Q: What does r2SCAN molecular dynamics give for the recoil ejection of AlF from the surface of initially clean Al(111) with 7.3 F atoms added per nm² (kick along the outward normal to the group AlF as a whole, which has 3 Al-F bonds to the surface and whose Al lies 1.58 Å below the highest atom, 0.83 nm² cell at 0 K, one trajectory after a recoil of 9.413 eV)?
A: The greatest force pulling the AlF back is 6.35 eV/Å, the rise of the AlF at the greatest force is 0.76 Å, the angle of its flight from the normal (as the AlF comes clear) is 14 degrees, the kinetic energy of its lateral motion (as the AlF comes clear) is 0.05 eV, the kinetic energy of its rotation and vibration (as the AlF comes clear) is 0.19 eV and the kinetic energy of the slab (as the AlF comes clear) is 1.01 eV.